Relaxed structures from a DFT study of Ga on As's site near the interface of Al2O3 on cation-terminated In0.5Ga0.5As(001)

They can include metastable forms and reference structures, such as a clean host or a free molecule. Learned potentials proposed many of the starting structures, and made any amorphous part.

A periodic cell (Al58As47Ga29H2In28O98, charge -1, net moment 1 μB), relaxed in HSE06:
262
Lattice="11.849 0 0 0 11.7451 0 0.4268 0.5867 31.418" pbc="T T T"
Ga 9.031 3.048 0.007
In 6.554 5.665 0.015
In 0.513 0.095 0.112
O 7.88 10.687 0.168
Ga 2.702 3.298 0.254
In 11.356 6.662 0.304
In 6.046 0.266 0.386
Ga 2.934 9.149 0.87
Ga 8.963 9.347 0.866
As 4.418 4.74 1.518
Ga 7.77 1.759 1.643
As 10.249 4.706 1.621
As 1.552 7.448 1.815
As 7.556 7.487 1.764
As 1.708 1.673 1.859
As 10.58 10.788 1.941
As 4.452 10.619 1.969
In 5.91 3.179 3.065
In 11.89 3.241 3.101
Ga 3.119 6.073 3.198
Ga 8.922 6.055 3.23
Ga 9.025 0.406 3.297
In 6.019 8.996 3.278
In 0.111 9.085 3.328
Ga 3.038 0.292 3.39
As 1.706 4.616 4.642
As 4.461 1.766 4.748
As 7.545 4.585 4.672
As 4.381 7.583 4.731
As 10.32 7.555 4.694
As 7.679 10.508 4.669
As 10.394 1.832 4.768
As 1.705 10.52 4.814
In 6.072 0.228 6.134
In 0.125 6.113 6.12
In 0.094 0.296 6.195
Ga 3.053 3.2 6.174
Ga 8.966 3.221 6.186
In 6.014 6.107 6.151
Ga 8.98 9.043 6.163
Ga 3.066 9.058 6.234
As 4.417 4.665 7.647
As 10.358 4.682 7.638
As 7.603 7.591 7.641
As 10.339 10.535 7.631
As 1.703 1.741 7.673
As 7.619 1.72 7.652
As 1.677 7.584 7.657
As 4.456 10.546 7.653
Ga 3.076 0.265 9.106
Ga 8.987 0.251 9.104
In 6.021 3.197 9.101
In 11.932 3.201 9.115
Ga 3.057 6.126 9.101
Ga 8.995 6.145 9.09
In 6.02 9.063 9.119
In 11.923 9.07 9.098
As 4.431 1.739 10.585
As 10.354 1.714 10.593
As 1.67 4.696 10.578
As 7.625 4.686 10.565
As 4.432 7.57 10.585
As 10.355 7.588 10.592
As 1.67 10.547 10.558
As 7.621 10.529 10.585
In 6.063 0.299 12.035
Ga 3.042 3.226 12.002
Ga 8.997 3.226 12.018
Ga 3.015 9.04 11.976
Ga 8.972 9.041 12.036
In 11.949 0.252 12.076
In 6.057 6.14 12.076
In 11.951 6.147 12.092
As 4.406 10.51 13.368
As 1.662 1.819 13.494
As 7.634 1.812 13.505
As 4.424 4.658 13.496
As 10.326 10.49 13.507
As 10.369 4.648 13.552
As 1.672 7.65 13.564
As 7.656 7.588 13.585
Ga 3.083 0.276 14.76
Ga 8.999 0.295 14.896
Ga 3.063 6.125 14.939
In 5.995 9.143 14.896
In 5.976 3.2 15.01
In 11.941 3.227 15.1
Ga 9.027 6.072 15.068
In 11.817 9.005 15.068
As 1.609 10.714 16.223
As 4.511 1.484 16.343
As 7.464 10.766 16.312
As 4.51 7.572 16.383
As 10.375 1.603 16.493
As 7.643 4.555 16.529
As 1.77 4.717 16.494
As 10.397 7.445 16.681
Ga 2.909 9.063 17.414
Ga 8.767 9.113 17.498
Ga 3.077 2.923 17.639
In 6.421 6.454 17.801
In 0.422 0.515 18.01
Ga 8.874 2.834 18.004
O 1.538 8.014 18.161
In 6.099 0.403 18.277
In 0.506 6.203 18.307
O 7.388 8.168 18.391
O 1.626 2.139 18.591
O 7.854 1.507 18.925
O 4.344 3.349 18.951
H 9.643 3.723 19.023
O 2.845 10.028 19.091
O 8.771 10.167 19.115
O 3.382 6.031 19.521
O 4.365 0.715 19.598
Al 1.382 8.999 19.593
O 5.754 10.268 19.672
O 0.734 4.637 19.764
Al 4.59 4.851 19.8
O 6.078 5.844 19.788
Al 7.243 9.307 19.756
O 11.539 9.358 19.847
O 11.667 11.783 19.929
Al 1.174 2.973 20.078
Al 10.215 10.649 20.124
Al 4.069 10.804 20.145
O 11.814 6.971 20.462
Al 4.406 2.262 20.578
Al 8.04 1.491 20.746
O 11.492 2.514 20.827
O 6.304 2.227 20.893
O 2.296 8.334 20.95
Al 3.119 6.823 21.004
O 9.6 0.499 21.102
O 2.626 2.947 21.089
Al 0.477 5.527 21.248
O 7.22 8.218 21.188
Al 11.04 8.352 21.335
O 4.777 4.035 21.381
Al 6.223 6.722 21.358
O 9.618 9.538 21.393
O 8.6 3.108 21.495
Al 11.453 0.85 21.615
O 3.219 10.638 21.792
Al 6.742 3.7 21.91
O 7.378 11.947 21.912
Al 10.324 3.295 21.95
O 2.141 5.672 21.989
O 4.577 6.936 21.979
O 4.341 1.207 22.165
O 10.981 4.923 22.234
O 1.276 0.941 22.376
Al 3.091 4.096 22.439
O 6.957 5.449 22.352
O 9.929 7.4 22.462
Al 8.527 8.557 22.484
O 0.372 9.051 22.521
Al 2.187 9.265 22.466
Al 6.02 1.101 22.607
Al 9.018 11.5 22.793
Al 2.901 12.128 22.809
O 10.904 11.435 22.987
O 11.034 2.339 23.261
O 6.563 2.699 23.349
Al 10.299 6.045 23.496
O 1.629 3.759 23.602
O 2.915 8.114 23.621
O 8.583 9.969 23.645
O 4.18 4.768 23.697
Al 1.057 2.073 23.781
Al 3.831 6.573 23.811
O 7.637 7.696 23.819
Al 11.836 10.23 23.805
O 8.888 1.155 23.945
Al 7.29 6.002 24.045
O 1.818 10.337 24.056
O 8.968 5.191 24.239
O 2.824 1.298 24.347
O 6.214 0.465 24.36
O 11.771 6.369 24.444
Al 7.382 1.773 24.582
Al 1.206 5.121 24.723
O 5.312 6.834 24.721
Al 10.329 1.708 24.929
Al 2.424 8.982 25.085
Al 8.201 8.954 25.082
O 12.112 1.456 25.222
Al 5.057 4.659 25.243
O 6.813 4.797 25.238
O 2.645 5.965 25.234
O 11.047 9.574 25.227
O 6.382 9.558 25.373
O 9.5 7.586 25.546
Al 8.558 4.167 25.723
Al 11.42 7.784 25.709
O 10.272 3.39 25.806
Al 6.121 11.239 25.847
Al 3.726 1.473 25.874
Al 5.422 8.178 25.89
O 7.884 2.534 26.019
O 4.644 3.039 25.957
O 1.264 8.328 26.202
O 3.748 8.762 26.2
O 9.776 0.528 26.299
O 1.064 4.316 26.299
O 4.611 11.817 26.514
O 8.613 9.73 26.666
Al 10.306 10.531 26.687
Al 0.775 1.054 26.821
O 4.53 5.374 26.884
Al 2.632 5.118 27.02
O 12.13 11.184 27.048
O 2.425 1.491 27.104
Al 11.462 3.678 27.105
O 11.148 6.597 27.067
Al 9.383 6.697 27.064
O 6.586 7.487 27.072
O 8.705 5.102 27.244
O 6.984 12.075 27.186
Al 8.476 1.333 27.397
Al 2.625 8.102 27.587
Al 4.857 3.677 27.733
O 11.592 2.068 27.858
O 1.926 6.47 27.973
Al 7.637 8.899 28.022
Al 5.599 6.36 28.121
O 3.113 3.816 28.199
O 10.835 9.482 28.193
Al 5.442 12.105 28.335
O 4.925 2.095 28.446
O 4.179 7.567 28.394
O 6.038 9.718 28.387
O 8.644 2.734 28.507
O 6.229 4.658 28.475
Al 12.118 6.234 28.468
O 8.865 7.532 28.46
Al 0.41 10.395 28.588
Al 3.106 1.941 28.747
Al 7.969 4.296 28.715
O 11.797 4.512 28.686
O 1.997 9.524 28.673
O 9.284 12.143 28.869
O 3.733 11.894 29.117
Al 10.724 1.332 29.255
Al 5.206 8.581 29.412
Al 9.987 8.534 29.456
O 8.444 9.591 29.49
O 6.192 7.14 29.743
O 11.446 7.234 29.688
O 11.846 11.72 29.726
Al 3.05 10.477 29.766
Al 8.109 11.244 29.835
O 6.514 12.011 29.802
O 1.751 2.105 29.903
Al 0.685 3.525 30.015
O 8.336 4.854 30.392
O 10.959 2.656 30.504
O 4.192 9.374 30.574
H 4.168 3.2 30.713
O 1.542 4.617 31.065
O 10.421 8.86 31.176
O 2.175 10.774 31.254

A periodic cell (Al58As47Ga29H2In28O98, charge -1, net moment 1 μB), relaxed in HSE06:
262
Lattice="11.849 0 0 0 11.7451 0 0.4268 0.5867 31.418" pbc="T T T"
In 6.576 5.696 0.01
In 0.512 0.088 0.125
In 5.435 0.857 0.074
O 8.13 10.95 0.214
In 11.32 6.671 0.321
Ga 2.718 3.236 0.462
Ga 2.94 9.174 0.897
Ga 9.054 9.432 0.903
Ga 7.889 1.024 1.169
As 4.49 4.673 1.513
As 10.187 4.667 1.59
As 7.574 7.55 1.731
As 1.571 7.413 1.785
As 4.469 10.729 1.862
As 1.638 1.622 1.952
As 10.691 10.767 2.041
In 6.083 2.961 2.9
In 11.823 3.252 3.124
Ga 3.12 6.023 3.158
Ga 8.892 6.053 3.215
In 5.99 9.061 3.2
Ga 8.982 0.326 3.283
Ga 3.058 0.237 3.42
In 0.171 9 3.366
As 7.517 4.542 4.614
As 1.698 4.597 4.627
As 4.486 1.767 4.704
As 10.314 1.811 4.737
As 10.31 7.523 4.693
As 4.379 7.588 4.657
As 7.651 10.473 4.686
As 1.709 10.491 4.84
In 6.046 0.225 6.129
Ga 3.061 3.171 6.143
In 0.119 6.087 6.118
In 6 6.088 6.079
In 11.903 0.282 6.156
Ga 8.932 3.229 6.171
Ga 3.076 9.024 6.228
Ga 8.964 9.009 6.163
As 1.686 1.718 7.635
As 7.605 1.711 7.642
As 4.408 4.661 7.612
As 10.35 4.656 7.631
As 7.582 7.55 7.62
As 1.673 7.563 7.649
As 4.455 10.52 7.649
As 10.322 10.519 7.617
Ga 3.058 0.245 9.08
Ga 8.975 0.241 9.092
In 6.004 3.195 9.08
In 11.931 3.176 9.1
Ga 3.052 6.105 9.088
Ga 8.983 6.124 9.077
In 6.021 9.037 9.108
In 11.916 9.059 9.08
As 1.66 10.534 10.548
As 4.413 1.728 10.56
As 10.347 1.699 10.584
As 1.662 4.679 10.566
As 7.614 4.67 10.557
As 4.424 7.553 10.576
As 10.345 7.575 10.574
As 7.614 10.515 10.574
In 6.05 0.291 12.014
Ga 3.035 3.212 11.991
Ga 8.988 3.213 12.008
Ga 3.009 9.028 11.966
Ga 8.967 9.03 12.025
In 11.942 0.24 12.068
In 6.05 6.128 12.069
In 11.944 6.136 12.075
As 4.399 10.503 13.359
As 1.656 1.808 13.487
As 7.623 1.799 13.494
As 4.417 4.646 13.489
As 10.361 4.64 13.542
As 10.319 10.479 13.5
As 1.665 7.638 13.554
As 7.65 7.58 13.578
Ga 3.079 12.014 14.755
Ga 8.992 0.285 14.887
Ga 3.058 6.117 14.932
In 5.99 9.137 14.888
In 5.971 3.191 15.003
In 11.936 3.223 15.089
Ga 9.021 6.065 15.061
In 11.814 8.997 15.061
As 1.605 10.707 16.22
As 4.504 1.48 16.344
As 7.458 10.76 16.309
As 4.504 7.567 16.38
As 10.369 1.599 16.483
As 7.636 4.551 16.526
As 1.764 4.713 16.491
As 10.39 7.44 16.678
Ga 2.906 9.059 17.415
Ga 8.762 9.109 17.499
Ga 3.075 2.925 17.641
In 6.417 6.453 17.802
In 0.421 0.519 17.999
Ga 8.871 2.832 17.995
O 1.536 8.012 18.166
In 6.098 0.402 18.274
In 0.5 6.204 18.302
O 7.384 8.166 18.397
O 1.625 2.14 18.597
O 7.852 1.508 18.924
O 4.34 3.357 18.955
H 9.647 3.715 19.015
O 2.844 10.028 19.092
O 8.769 10.165 19.116
O 3.385 6.044 19.528
O 4.366 0.721 19.601
Al 1.38 9 19.598
O 5.753 10.271 19.676
O 0.733 4.641 19.766
Al 4.589 4.86 19.804
O 6.081 5.848 19.795
Al 7.241 9.308 19.759
O 11.537 9.362 19.853
O 11.664 11.786 19.92
Al 1.175 2.978 20.082
Al 10.212 10.649 20.123
Al 4.067 10.809 20.145
O 11.813 6.979 20.467
Al 4.407 2.272 20.577
Al 8.044 1.501 20.743
O 11.495 2.517 20.839
O 6.307 2.24 20.894
Al 3.122 6.834 21.012
O 2.296 8.344 20.958
O 9.603 0.504 21.1
O 2.626 2.957 21.096
Al 0.481 5.535 21.248
O 7.221 8.225 21.197
Al 11.039 8.357 21.342
O 4.779 4.046 21.386
Al 6.224 6.73 21.365
O 9.616 9.543 21.4
O 8.604 3.118 21.494
Al 11.457 0.844 21.598
O 3.212 10.652 21.795
Al 6.746 3.715 21.908
O 7.384 11.963 21.916
Al 10.327 3.303 21.957
O 2.142 5.681 21.993
O 4.58 6.946 21.989
O 4.346 1.221 22.163
O 10.984 4.933 22.234
O 1.272 0.955 22.375
Al 3.094 4.107 22.445
O 6.963 5.462 22.361
O 9.931 7.408 22.477
Al 8.528 8.567 22.497
O 0.368 9.059 22.528
Al 2.183 9.277 22.474
Al 6.026 1.122 22.603
Al 9.022 11.513 22.799
Al 2.901 12.149 22.8
O 10.908 11.447 22.984
O 11.03 2.377 23.288
O 6.568 2.72 23.349
Al 10.305 6.045 23.499
O 1.631 3.773 23.612
O 2.911 8.123 23.626
O 4.182 4.777 23.708
O 8.585 9.982 23.657
Al 1.046 2.091 23.777
Al 3.83 6.584 23.823
O 7.642 7.708 23.835
Al 11.829 10.237 23.811
O 8.897 1.167 23.954
Al 7.298 6.012 24.056
O 1.807 10.34 24.067
O 2.829 1.309 24.34
O 8.976 5.206 24.259
O 6.221 0.491 24.355
O 11.761 6.373 24.469
Al 7.393 1.798 24.579
Al 1.211 5.134 24.738
O 5.31 6.846 24.734
Al 10.33 1.738 24.947
Al 2.412 8.984 25.092
Al 8.199 8.97 25.1
O 12.114 1.468 25.222
O 2.647 5.982 25.245
O 11.036 9.586 25.235
Al 5.059 4.674 25.256
O 6.816 4.818 25.258
O 6.381 9.572 25.371
O 9.483 7.615 25.59
Al 11.403 7.79 25.73
Al 8.566 4.197 25.757
Al 6.136 11.257 25.828
Al 3.742 1.475 25.858
O 10.281 3.418 25.851
Al 5.418 8.196 25.896
O 7.9 2.555 26.016
O 4.656 3.043 25.968
O 1.252 8.332 26.214
O 3.739 8.77 26.205
O 9.786 0.555 26.314
O 1.083 4.323 26.314
O 4.623 11.818 26.502
O 8.6 9.772 26.684
Al 10.302 10.554 26.69
Al 0.789 1.052 26.809
O 4.525 5.377 26.898
Al 2.637 5.12 27.045
O 12.137 11.186 27.045
O 2.443 1.479 27.09
Al 11.49 3.689 27.133
O 11.126 6.609 27.1
Al 9.359 6.746 27.117
O 6.573 7.53 27.097
O 6.996 12.084 27.175
O 8.681 5.148 27.28
Al 8.478 1.357 27.407
Al 2.622 8.104 27.591
Al 4.862 3.669 27.745
O 11.633 2.072 27.865
O 1.922 6.475 27.987
Al 5.592 6.383 28.132
Al 7.627 8.991 28.063
O 3.124 3.803 28.223
O 10.816 9.511 28.203
Al 5.461 12.044 28.318
O 4.175 7.582 28.402
O 6.002 9.784 28.398
O 4.942 2.077 28.463
O 8.591 2.763 28.511
O 6.204 4.675 28.508
Al 12.112 6.249 28.493
O 8.838 7.615 28.5
Al 0.419 10.388 28.58
Al 3.126 1.895 28.725
Al 7.946 4.323 28.739
O 11.845 4.515 28.717
O 1.994 9.518 28.677
O 9.295 12.197 28.885
O 3.749 11.864 29.111
Al 10.78 1.315 29.259
Al 5.198 8.604 29.417
Al 9.968 8.603 29.489
O 8.413 9.696 29.564
O 6.197 7.175 29.745
O 11.422 7.251 29.703
O 11.876 11.703 29.726
Al 3.041 10.464 29.78
O 6.494 12.053 29.823
O 1.829 2.071 29.924
Al 8.116 11.374 29.928
Al 0.767 3.498 30.018
O 8.316 4.839 30.423
O 11.052 2.619 30.5
O 4.183 9.369 30.589
H 4.366 2.705 31.149
O 1.674 4.553 31.068
O 10.446 8.916 31.188
O 2.169 10.77 31.263
Ga 9.421 3.526 31.409

A periodic cell (Al58As47Ga29H2In28O98, charge -2), relaxed in HSE06:
262
Lattice="11.849 0 0 0 11.7451 0 0.4268 0.5867 31.418" pbc="T T T"
Ga 8.983 3.031 0.048
In 6.529 5.645 0.041
In 0.503 0.082 0.134
O 7.912 10.61 0.135
Ga 2.688 3.347 0.272
In 11.355 6.634 0.318
In 6.172 0.254 0.396
Ga 2.942 9.159 0.889
Ga 8.986 9.309 0.877
As 4.366 4.794 1.545
As 10.231 4.708 1.649
Ga 7.672 1.863 1.71
As 1.531 7.477 1.825
As 7.548 7.482 1.785
As 1.705 1.693 1.858
As 4.469 10.646 1.947
As 10.591 10.77 1.946
In 5.976 3.263 3.003
In 11.879 3.247 3.12
Ga 8.98 0.423 3.182
Ga 3.093 6.117 3.195
Ga 8.912 6.064 3.265
In 6.006 9.017 3.281
In 0.123 9.109 3.344
Ga 3.074 0.331 3.384
As 1.698 4.64 4.649
As 4.485 1.846 4.716
As 10.346 1.829 4.742
As 7.514 4.653 4.731
As 4.366 7.613 4.746
As 10.319 7.587 4.71
As 7.679 10.533 4.657
As 1.715 10.567 4.815
In 6.063 0.275 6.092
In 0.118 6.135 6.12
In 11.928 0.338 6.172
Ga 3.057 3.218 6.161
Ga 8.952 3.251 6.168
In 6.01 6.172 6.184
Ga 3.062 9.098 6.232
Ga 8.969 9.077 6.159
As 7.613 1.741 7.648
As 10.351 4.703 7.642
As 4.46 10.589 7.647
As 10.339 10.567 7.63
As 1.695 1.769 7.67
As 4.408 4.695 7.653
As 1.674 7.612 7.66
As 7.603 7.643 7.674
Ga 3.069 0.293 9.095
Ga 8.982 0.278 9.095
In 6.015 3.221 9.088
In 11.929 3.227 9.11
Ga 3.05 6.15 9.1
Ga 8.991 6.17 9.089
In 6.012 9.112 9.125
In 11.916 9.095 9.09
As 10.351 1.739 10.595
As 4.425 1.764 10.585
As 1.666 4.719 10.585
As 7.621 4.705 10.568
As 4.428 7.598 10.586
As 10.353 7.613 10.598
As 1.668 10.568 10.558
As 7.621 10.562 10.598
In 6.057 0.328 12.035
Ga 3.039 3.246 12
Ga 8.993 3.246 12.016
Ga 3.01 9.061 11.974
Ga 8.968 9.063 12.036
In 11.944 0.272 12.068
In 6.052 6.163 12.068
In 11.947 6.168 12.09
As 4.403 10.529 13.37
As 1.66 1.834 13.496
As 7.633 1.832 13.512
As 4.422 4.678 13.498
As 10.324 10.51 13.512
As 10.367 4.666 13.557
As 7.654 7.603 13.589
As 1.671 7.666 13.57
Ga 3.079 0.289 14.76
Ga 8.996 0.311 14.899
Ga 3.06 6.139 14.94
In 5.991 9.156 14.892
In 5.973 3.218 15.008
In 11.939 3.241 15.097
Ga 9.023 6.086 15.069
In 11.813 9.018 15.066
As 1.607 10.723 16.227
As 4.511 1.496 16.342
As 7.463 10.774 16.316
As 4.509 7.584 16.385
As 10.374 1.618 16.499
As 7.641 4.565 16.535
As 1.77 4.726 16.498
As 10.397 7.455 16.685
Ga 2.906 9.07 17.414
Ga 8.766 9.118 17.5
Ga 3.076 2.929 17.64
In 6.415 6.461 17.803
In 0.417 0.52 18.012
Ga 8.872 2.845 18.009
O 1.541 8.015 18.166
In 6.1 0.409 18.272
In 0.503 6.206 18.311
O 7.39 8.171 18.395
O 1.627 2.14 18.593
O 7.857 1.51 18.927
O 4.346 3.345 18.954
H 9.636 3.733 19.033
O 2.846 10.028 19.097
O 8.773 10.168 19.12
O 3.384 6.024 19.525
O 4.368 0.711 19.599
Al 1.387 9 19.598
O 5.755 10.261 19.679
O 0.734 4.634 19.77
Al 4.594 4.846 19.804
O 6.08 5.841 19.79
Al 7.245 9.306 19.761
O 11.544 9.354 19.853
O 11.669 11.781 19.933
Al 1.175 2.97 20.08
Al 10.22 10.646 20.128
Al 4.074 10.8 20.148
O 11.813 6.965 20.465
Al 4.407 2.257 20.579
Al 8.042 1.484 20.747
O 11.493 2.51 20.827
O 6.306 2.22 20.894
Al 3.119 6.814 21.009
O 2.3 8.327 20.952
O 9.603 0.492 21.105
O 2.627 2.94 21.091
O 7.222 8.21 21.189
Al 0.474 5.52 21.255
Al 11.044 8.346 21.339
O 4.779 4.026 21.384
Al 6.224 6.714 21.362
O 9.619 9.53 21.394
O 8.601 3.099 21.5
Al 11.454 0.848 21.624
O 3.224 10.629 21.796
Al 6.743 3.688 21.917
O 7.379 11.933 21.904
Al 10.326 3.288 21.955
O 2.14 5.663 21.992
O 4.579 6.925 21.981
O 4.342 1.197 22.164
O 10.979 4.916 22.241
O 1.281 0.931 22.377
Al 3.09 4.087 22.442
O 6.955 5.438 22.355
O 9.933 7.391 22.462
Al 8.53 8.545 22.484
O 0.377 9.041 22.524
Al 2.191 9.256 22.472
Al 6.022 1.084 22.607
Al 9.021 11.485 22.791
Al 2.904 12.118 22.812
O 10.907 11.419 22.986
O 11.038 2.317 23.255
O 6.563 2.68 23.351
Al 10.294 6.041 23.508
O 1.628 3.746 23.601
O 2.92 8.103 23.623
O 8.584 9.956 23.644
O 4.182 4.753 23.7
Al 1.064 2.058 23.788
Al 3.833 6.559 23.821
O 7.644 7.681 23.817
Al 11.839 10.218 23.811
O 8.89 1.141 23.936
Al 7.278 5.992 24.052
O 1.823 10.325 24.058
O 8.963 5.176 24.238
O 2.826 1.288 24.348
O 11.776 6.357 24.442
O 6.217 12.186 24.353
Al 7.383 1.749 24.582
Al 1.206 5.108 24.725
O 5.323 6.825 24.713
Al 10.33 1.687 24.93
Al 8.205 8.937 25.08
Al 2.429 8.969 25.09
O 12.114 1.434 25.221
Al 5.058 4.628 25.246
O 6.811 4.775 25.236
O 2.645 5.954 25.229
O 11.05 9.556 25.226
O 6.385 9.539 25.368
O 9.511 7.559 25.535
Al 8.56 4.145 25.721
Al 11.428 7.769 25.714
O 10.278 3.373 25.796
Al 6.118 11.219 25.847
Al 3.724 1.453 25.883
Al 5.427 8.162 25.897
O 7.891 2.514 26.013
O 4.649 3.013 25.957
O 1.27 8.315 26.203
O 3.752 8.744 26.201
O 9.774 0.504 26.286
O 1.067 4.297 26.295
O 4.606 11.793 26.505
O 8.618 9.702 26.661
Al 10.308 10.51 26.694
Al 0.771 1.033 26.827
O 4.53 5.356 26.875
Al 2.635 5.1 27.022
O 12.13 11.161 27.049
O 2.421 1.473 27.107
Al 11.464 3.657 27.106
O 11.161 6.573 27.063
Al 9.396 6.666 27.055
O 6.595 7.457 27.061
O 8.712 5.076 27.239
O 6.983 12.059 27.175
Al 8.479 1.31 27.398
Al 2.629 8.086 27.595
Al 4.859 3.658 27.737
O 11.579 2.044 27.851
O 1.929 6.452 27.969
Al 7.64 8.858 28.015
Al 5.606 6.342 28.125
O 3.116 3.798 28.189
O 10.844 9.452 28.187
Al 5.451 12.089 28.349
O 4.925 2.076 28.447
O 4.184 7.547 28.392
O 8.876 7.496 28.448
O 6.04 9.683 28.369
O 8.632 2.713 28.501
O 6.23 4.639 28.465
Al 12.123 6.208 28.475
Al 0.412 10.375 28.594
Al 7.971 4.28 28.724
O 11.796 4.486 28.68
O 2.002 9.508 28.675
Al 3.103 1.926 28.756
O 9.294 12.116 28.851
O 3.736 11.875 29.11
Al 10.726 1.312 29.267
Al 5.21 8.563 29.417
Al 9.995 8.498 29.453
O 8.454 9.552 29.461
O 6.202 7.124 29.738
O 11.452 7.207 29.689
O 11.851 11.7 29.725
Al 3.054 10.464 29.775
Al 8.124 11.2 29.817
O 6.536 11.975 29.794
O 1.743 2.096 29.898
Al 0.667 3.507 30.033
O 8.324 4.85 30.391
O 10.949 2.633 30.509
O 4.194 9.357 30.576
H 4.138 3.267 30.7
O 1.513 4.629 31.057
O 10.424 8.828 31.169
O 2.183 10.775 31.255
